Simulation summary

| compound | symmetry | system | method | remark | ⁵⁷Fe hyperfine coupling constant A_1 (principal values A_1, A_2, A_3 in order of increasing magnitude) [MHz] | intermediate-magnitude eigenvalue of the iron-57 hyperfine A-tensor [MHz] | largest-magnitude principal component of A(⁵⁷Fe) [MHz] | ⁵⁷Fe Fermi contact hyperfine term due to core spin polarization [MHz] |
|---|---|---|---|---|---|---|---|---|
| rutile TiO2 | P42/mnm | Fe on Ti's site, charge -1, spin 5/2, about D2h symmetry, nucleus: Fe with 6 O at 2.00 to 2.02 Å, part of the defect and with the most spin | DFT-HSE06 | transition-metal guests' couplings missed their lab check; the orbital term is left out, and may be large | -20.5 | -20.6 | -20.8 | -30.0 |